| Crystal | Space group | Case | Method | Remark | Result |
|---|---|---|---|---|---|
| NiO | - | sheet | PBE | - | total magnetic moment per atom 0.55 μ_B/atom |
| WMo3 | R-3m | -2.4% uniaxial strain along [1-100] | PBE | - | average lateral strain 0.767 % |
| tetragonal LaLiOS | #129 | - | PBEsol | - | computed band gap 3.07 eV |
| rhombohedral InGaPSb | #160 | - | PBE | - | single-crystal elastic constant C44 25.56 GPa |
| molybdenum(IV) selenide (MoSe2) | - | two-dimensional (2D) nanosheet | rev-vdW-DF2 | - | wavenumber of the lowest-lying optical phonon at the Brillouin zone centre (negative if imaginary) 162.3 cm⁻¹ |
| tetragonal potassium palladium(II) chloride (K2PdCl4) | #123 | -0.75% biaxial strain parallel to (001) | r2SCAN | - | strain component in the direction normal to (001) 0.491 % |
| trigonal ordered Ta0.25Nb0.75S2 | #156 | - | PBE+D3(BJ) | doubtful | density of states within about 0.4 eV of the Fermi energy 0.673 states/eV per atom |
| monoclinic ordered Ga0.5Al1.5O3 | #8 | +0.75% biaxial strain parallel to (001) | PBEsol | - | average electron effective mass 0.34 mₑ |